Calculated properties

H-covered Si(001)-2×1, strained by +3.0% in its plane, reaction Sn (second layer) + Si (top layer) → Sn (top layer) + Si (second layer) (direct exchange between the top two layers; the two bonded atoms swap places directly, with no adatom or vacancy to help), 2.51 nm² slab cell by RPBE//r2SCAN+rVV10 (remark: not checked against measurements) -> energy of reaction 0.11 eV
EtSH adsorbed on bare β-Si3N4(0001), undissociated, 0.67 molecules/nm² by RPBE-D3//r2SCAN+rVV10 (remark: not checked against measurements; the surface is metastable, as it has a lower form; at best metastable, as a reacted form is lower in r2SCAN+rVV10) -> energy of adsorption, negative when adsorption is favorable -1.76 eV
reaction Ru(Me-amd)* → Ru* + Me-amd* on Al-terminated RuAl(100), Me-amd: N,N'-dimethylacetamidinate by harmonic transition-state theory on optB88-vdW//rev-vdW-DF2 (remark: the same calculation in rev-vdW-DF2 missed its lab check on barriers) -> log10 k_fwd (s⁻¹) at 200 °C 7.1, log10 k_fwd (s⁻¹) at 300 °C 7.9, log10 k_fwd (s⁻¹) at 400 °C 8.4, log10 of the backward rate constant in site⁻¹ s⁻¹ at 300 °C and unit coverages 0.1
Zn(C2H5)(hfac)* dissociation to Zn(C2H5)* + hfac* on the (111) face of rhodium, hfac: hexafluoroacetylacetonate by rev-vdW-DF2 (remark: this method puts whole depositions too far uphill) -> ΔE_rxn (species adsorbed separately) 0.10 eV
a free-standing (0001) film of 4 cation layers cut from layered hexagonal (P63/mmc) GaN, indexed on a 3.3 × 3.3 × 4.7 Å cell, bare by one-shot HSE06 on r2SCAN+rVV10 orbitals and geometries (remark: not checked against measurements; the k-mesh can miss a band edge) -> electron affinity (EA) from the bulk conduction band minimum, higher-vacuum-level face 2.86 eV, electron affinity from the bulk CBM at the surface with the lower vacuum level 2.83 eV
Si3N4/Al0.25Ga0.75N (polar faces), N atom (bonded to 1 Si at 1.75 Å and 3 Ga at 1.93 to 2.02 Å; 0.8 Å into the Al0.25Ga0.75N from the interface at the N face (000-1) of Al0.25Ga0.75N) in a stack by HSE06 ΔSCF (remark: atoms' shifts narrowly missed their lab check; one small model of the interface) -> nitrogen 1s binding energy minus its average over the interior of the Al0.25Ga0.75N 0.62 eV
bare α-Al2O3(0001), surface Al atom (bonded to 3 O, and to N of the adsorbate; 0.3 Å above the adsorbate-free surface's top heavy atom) beside reacted SiH3(NEt2) (split into C4H12NSi (on Al and O) and H (on Al)), coverage 0.73 per nm² by r2SCAN+rVV10 (remark: other products may be lower) -> smallest bond length d(Al–O) 1.71 Å, largest bond length d(Al–O) 1.73 Å, r(Al_surf–N_ads) 1.94 Å
rutile SnO2, Ga on the Sn site, charge 0, spin 1/2, about C2v symmetry, nucleus: Ga with 6 O at 1.90 to 2.20 Å, part of the defect, 2.2 Å from the atom with the most spin by HSE06 hybrid DFT (remark: the isotropic part lacks core polarization) -> Fermi contact term for ⁶⁹Ga -26.3 MHz, axial hyperfine coupling constant b of ⁶⁹Ga (with A∥ = a + 2b) 0.15 MHz